DFT results

Crystal; Symmetry; Theory; Result
PdCu2Zn3; P4/mmm; r²SCAN; "absorption cross section per particle volume (C_abs/V) for a small sphere immersed in water, 400 to 700 nm 30 μm²/μm³; absorption cross section per particle volume (C_abs/V) for a small sphere immersed in water, 700 to 1350 nm 1.5 μm²/μm³"
CaYCuTe3; P21/m; r2SCAN+rVV10; bulk modulus K 42 GPa